diamond-cubic Ge (space group Fd-3m), B on Ge's site next to a vacancy of Ge, at the measured lattice, charge 0, spin 1/2, about Cs symmetry, nucleus: Ge with 4 Ge at 2.45 to 2.46 Å, 4.09 Å from the atom with the most spin by HSE06 (remark: sensitive to the k-mesh; rough, as it's sensitive to the k-mesh; the isotropic part lacks core polarization) => ⁷³Ge Fermi contact hyperfine interaction -13.6 MHz, ⁷³Ge dipolar hyperfine constant T (A∥ = a_iso + 2T) -2.06 MHz
argutite (germanium dioxide), vacancy–F complex (VGe–FO), charge -2, spin 1/2, about Cs symmetry, nucleus: Ge with 6 O at 1.86 to 1.91 Å, 1.91 Å from the atom with the most spin by r2SCAN on HSE06 geometries (remark: the isotropic part lacks core polarization) => ⁷³Ge Fermi contact hyperfine interaction 11.1 MHz, ⁷³Ge dipolar hyperfine constant T (A∥ = a_iso + 2T) 0.29 MHz